Calculated properties

Formula  Symmetry  System  Theory  Result
V5Fe  Cmmm, no. 65  -  PBEsol+DMFT  largest lasting magnetic moment of any d shell in the paramagnetic regime 0.234 μ_B; largest instantaneous d-shell moment m_inst 1.889 μ_B; quasiparticle mass renormalization 1.291
Mo6AlSi  Pm-3  -  PBEsol+DMFT  largest lasting magnetic moment of any d shell in the paramagnetic regime 0.063 μ_B; largest instantaneous d-shell moment m_inst 1.747 μ_B; quasiparticle mass renormalization 1.096
Mn2FeSn  F-43m, no. 216  -  PBEsol+DMFT  largest lasting magnetic moment of any d shell in the paramagnetic regime 3.470 μ_B; largest instantaneous d-shell moment m_inst 3.640 μ_B
HfNbSe2Te2  P-3m1, no. 164  keeping the HfTiSe2Te2 lattice  PBEsol+DMFT  largest lasting magnetic moment of any d shell in the paramagnetic regime 0.346 μ_B; largest instantaneous d-shell moment m_inst 1.739 μ_B; quasiparticle mass renormalization 1.220